DFT results

crystal & system & functional & remark & result \\
\hline
magnesium-doped HfO2, monoclinic P21/c polymorph, 6.25% cation-site substitution, 3.12% of O sites vacant as compensation & clamped to the polar phase's (001) plane at -2% biaxial strain, in its own lowest orientation, one quasi-random Hf30Mg2O62 cell & r²SCAN+rVV10 & not checked against measurements & εr^S (static, mean) 15.9; static permittivity normal to the film at fixed strain, with its long axis along the film's normal and its twofold axis in the film's plane 14.3; ⟨ε∞⟩ 4.47; minimum principal static dielectric constant (clamped, constant strain) 14.0; ε2^S (static, ε1^S ≤ ε2^S ≤ ε3^S, principal values) 16.7; highest principal static k value at fixed strain 16.9 \\
perovskite SrZrO3 with 1 La for Sr and 1 N for O in 8 formula units & lowest arrangement found, stress-free, space group Pm, pseudocubic axes a ≤ b ≤ c, single domain at 0 K and fixed strain & DFT (PBEsol) & the same calculation in r2SCAN+rVV10 missed its lab check; the cell is polar, so this may be a frozen ferroelectric's response & mean zero-frequency dielectric permittivity ε(0) 39.5; static dielectric tensor component εaa 38.5; static permittivity in the b direction 37.8; static dielectric tensor component εcc 42.3 \\
t-Hf0.5Zr0.5O2:Ho (P42/nmc) with 18.8% Ho on the cation sublattice and 4.69% charge-compensating V_O on the O sublattice & stress-free, one quasi-random Hf13Zr13Ho6O61 cell & r²SCAN+rVV10 & this method missed its lab check; the tetragonal cell is distorted, and is tetragonal only on average; nearer to cubic than to tetragonal & εr^S (static, mean) 29.0; minimum principal static dielectric constant (clamped, constant strain) 26.1; ε2^S (static, ε1^S ≤ ε2^S ≤ ε3^S, principal values) 26.7; highest principal static k value at fixed strain 34.4 \\
ZrO2 in the tetragonal P42/nmc structure with Y replacing 6.25% of the cations and Cl replacing 3.12% of the anions & stress-free, one quasi-random Zr30Y2O62Cl2 cell & DFT (PBEsol) & the same calculation in r2SCAN+rVV10 missed its lab check; the tetragonal cell is distorted, and is tetragonal only on average; linear only in small fields & εr^S (static, mean) 59.9; minimum principal static dielectric constant (clamped, constant strain) 21.0; ε2^S (static, ε1^S ≤ ε2^S ≤ ε3^S, principal values) 63.2; highest principal static k value at fixed strain 95.7 \\